DFT results

r2SCAN+rVV10 on rev-vdW-DF2 geometries run on bare CoSi2(111), ending in a Si-Co-Si trilayer, ordered monolayer of the carboxylic acid C13H26O2 (R-COOH → RCOO* + ½ H2, R = dodecyl) (remark: not checked against measurements; a small difference, which magnifies errors; at one density or more, includes a rearrangement of the surface) finished: reaction energy per added molecule (on going from 4.10 to 5.47 per nm², negative if favourable) = 0.6 eV